Calculated properties

At the PBE level, RbAgSm2S4 (space group Cmcm) shows a calculated density of 4.95 g/cm³ and an energy relative to competing phases of -2 meV/atom.
At the r2SCAN+U level, VF2 (space group P-31m) shows a calculated density of 4.05 g/cm³ and an energy relative to competing phases of 20 meV/atom. Experimentally, VF2 (tetragonal, P42/mnm) has a density of 3960 kg/m³.
According to r2SCAN+U, TiRbF4 (space group P4/mbm) has a calculated density of 3.60 g/cm³ and an energy relative to competing phases of 15 meV/atom.
According to r2SCAN, Sr4LiAsSe3 (space group P3m1) has a calculated density of 4.32 g/cm³, an energy relative to competing phases of 28 meV/atom and a cohesion energy of 4.09 eV per atom.
At the r2SCAN+U+rVV10 level, InTiCl3 (space group C2/c) shows a calculated density of 3.51 g/cm³ and an energy relative to competing phases of 29 meV/atom.
According to r2SCAN, Be2Ni7Sc2Ca (space group R-3m) has a calculated density of 6.05 g/cm³, a cohesion energy of 4.57 eV per atom and a DOS at the Fermi level of 0.443 per eV per atom.
At the r2SCAN level, KB3O5 (space group C2/c) shows a calculated density of 2.40 g/cm³, an energy relative to competing phases of 28 meV/atom and a cohesion energy of 6.30 eV per atom.
According to r2SCAN+rVV10, Na2B3O (space group Cmmm) has a calculated density of 2.13 g/cm³, an energy relative to competing phases of 171 meV/atom and a cohesion energy of 4.74 eV per atom.
At the r2SCAN level, YIrPtSnSi (space group P4/nmm) shows a calculated density of 11.07 g/cm³, a cohesion energy of 6.04 eV per atom and a DOS at the Fermi level of 0.33 per eV per atom.
According to r2SCAN, Tl3LuB (space group Pm-3m) has a calculated density of 10.89 g/cm³, an energy relative to competing phases of 951 meV/atom, a cohesion energy of 2.69 eV per atom and a DOS at the Fermi level of 0.51 per eV per atom.
At the r2SCAN level, Sn3Ca5 (space group I4/mcm) shows a calculated density of 3.61 g/cm³, an energy relative to competing phases of 6 meV/atom, a cohesion energy of 3.28 eV per atom and a DOS at the Fermi level of 0.25 per eV per atom.
According to r2SCAN+rVV10, Bi2O2Te (space group I4/mmm) has a calculated density of 9.58 g/cm³, an energy relative to competing phases of -32 meV/atom and a cohesion energy of 3.68 eV per atom.
At the PBE level, CaInGaAs2 (space group P-3m1) shows a calculated density of 4.85 g/cm³, an energy relative to competing phases of 15 meV/atom, a cohesion energy of 3.16 eV per atom and a DOS at the Fermi level of 0.017 per eV per atom.
According to r2SCAN, Ni2Li5H13 (space group P4/mmm) has a calculated density of 1.70 g/cm³ and a cohesion energy of 2.54 eV per atom.
At the r2SCAN level, Eu2Au2Cd (space group Immm) shows a calculated density of 10.40 g/cm³, an energy relative to competing phases of 29 meV/atom, a cohesion energy of 3.18 eV per atom and a DOS at the Fermi level of 0.57 per eV per atom.
At the r2SCAN level, FeCo2Na3O6 (space group C2/m) shows a calculated density of 4.84 g/cm³, an energy relative to competing phases of 35 meV/atom and a cohesion energy of 4.49 eV per atom.
According to r2SCAN+U, RuNiLaNaO6 (space group C2/c) has a calculated density of 5.97 g/cm³ and a DOS at the Fermi level of 0.32 per eV per atom.
At the r2SCAN level, Gd2GeMoO8 (space group I-4) shows a calculated density of 6.86 g/cm³, an energy relative to competing phases of -48 meV/atom and a cohesion energy of 6.21 eV per atom.
At the r2SCAN+U level, CrKF3 (space group P3121) shows a calculated density of 3.37 g/cm³ and an energy relative to competing phases of 40 meV/atom.
According to r2SCAN, AlGe2As3 (space group R3m) has a calculated density of 4.82 g/cm³, an energy relative to competing phases of 97 meV/atom, a cohesion energy of 3.48 eV per atom and a DOS at the Fermi level of 0.06 per eV per atom.
At the r2SCAN level, Cs2AuInBr6 (space group Fm-3m) shows a calculated density of 5.20 g/cm³, an energy relative to competing phases of 84 meV/atom, a cohesion energy of 2.76 eV per atom and a DOS at the Fermi level of 0.14 per eV per atom.
According to r2SCAN+U, MnCuF4 (space group P21/c) has a calculated density of 4.38 g/cm³ and an energy relative to competing phases of -3 meV/atom.
At the r2SCAN level, VTiO3 (space group R-3) shows a calculated density of 4.74 g/cm³, an energy relative to competing phases of -38 meV/atom and a cohesion energy of 6.56 eV per atom.
According to r2SCAN, AlZnNi4Mn2 (space group P4/mmm) has a calculated density of 7.59 g/cm³, an energy relative to competing phases of 1 meV/atom, a cohesion energy of 4.16 eV per atom and a DOS at the Fermi level of 0.57 per eV per atom.